compound  space group  method  energy of formation [eV/atom]
Sr2IrO4  I41/acd  r²SCAN+rVV10  -2.25
BiSb3S6  P2_1/m, #11  r²SCAN+rVV10  -0.33
YMn2Ge2  I4/mmm  r2SCAN meta-GGA  -0.59
CuSi15N32  R-3, #148  PBE0  -0.43
ordered Hg0.25Zn0.75Se  P-43m, #215  DFT-LDA  -0.53
intermetallic Ti2Pd9Tl  P4/mmm, #123  r2SCAN meta-GGA  -0.54
NbBr4Cl  P-1, #2  r²SCAN+rVV10  -1.12
HgBiSb (mercury bismuth antimonide)  C2/m, #12  r²SCAN+rVV10  0.05
orthorhombic zinc germanium dinitride  -  r2SCAN meta-GGA  -0.34
Ca2AgGe2 (calcium silver germanide)  C2/m, #12  r2SCAN meta-GGA  -0.61
Pt3P2S8  P-3m1, #164  r²SCAN+rVV10  -0.35
CsTe2O6  R-3m, #166  HSE06 hybrid DFT  -1.13